formula	space group	theory	remark	electron effective mass [mₑ]
tetragonal NbS4Sc	I-4	r²SCAN+D3(BJ)	-	1.47
tetragonal InN2Sc	P4/mmm	DFT-LDA	doubtful	0.31